Q: What does rigid-ion Morse (force field) give for ordered Sn<sub>0.5</sub>Si<sub>0.5</sub>O<sub>2</sub> [Pmn2<sub>1</sub>, No. 31]?
A: The volume is 10 Å³/atom.

Task: estimate the r²SCAN+D3(BJ) result for a freestanding sheet of BiSbSe<sub>2</sub>Te (bilayer, 180° twist, Se on top of Se).
Answer: electron affinity 4.7 eV

Task: estimate the GGA-PBE result for TaTiCo<sub>4</sub>Al<sub>2</sub> [P4/mmm, No. 123] (superlattice with a 1 + 1 repeat).
Answer: density 8.520 g/cm³, mean distance to the nearest neighbour 2.505 Å, lattice constant a 2.874 Å, lattice constant c 12.24 Å, mean distance from Ti to its 8 nearest neighbours 2.489 Å and mean distance from Ta to its 8 nearest neighbours 2.687 Å

Q: What does r²SCAN+D3(BJ) give for a freestanding sheet of SnS<sub>2</sub>?
A: The formation energy is -0.5 eV/atom.